First-principles data

At the harmonic transition-state theory on optB88-vdW//rev-vdW-DF2 level, the decomposition of adsorbed SiH2N(C(CH3)(NCH3))(CH3) to adsorbed N,N'-dimethylacetamidinate and adsorbed SiH2 over Si-terminated NiSi2(111) (Me-amd: N,N'-dimethylacetamidinate) (remark: the same calculation in rev-vdW-DF2 missed its lab check on barriers) shows a log10(k_1/s⁻¹), forward step, T = 200 °C of 5.6, a log10(k_1/s⁻¹), forward step, T = 300 °C of 6.9, a log10(k_1/s⁻¹), forward step, T = 400 °C of 7.8 and a log₁₀(k_−1/s⁻¹), reverse step, per site with θ = 1 for each reacting adsorbate, T = 300 °C of 7.9.

According to r²SCAN, the Si vacancy on the Si-terminated (011) surface of MnP-type NiSi (bulk-terminated, minimum-surface-energy termination) (remark: this method missed its lab check on pure metals' adatoms; a lower path may exist) has an energy barrier to migration at right angles to [100] of 1.48 eV and a diffusion activation energy normal to [100], including the defect formation energy, for the stoichiometric crystal at 300 °C of 2.07 eV.

According to ωB97M-V/SMD//B3LYP-D4 with no outer waters, the ligand exchange [VO2(H2O)4]⁺ + H3PO4 → [VO2(H3PO4)(H2O)3]⁺ + H2O in water (ligand, in any protonation state: phosphate) (remark: not checked against measurements, and ωB97M-V/SMD's mean absolute error on binding constants is 8.1 log units) has a base-10 logarithm of the equilibrium constant at 25 °C of 0.9 and a standard reaction Gibbs energy at 25 °C of -5.1 kJ/mol.

According to HSE06, an O vacancy with added 2 H near the interface of amorphous SiO2 on amorphous InGaZnO4 (model 2) (5.7 Å into the amorphous SiO2 from interface 1) (remark: one site in one model; the passivant doesn't stay bonded at the defect; its depth differs with its charge) has a spin-only total magnetic moment of the supercell, charge state +4 of 0.00 μB.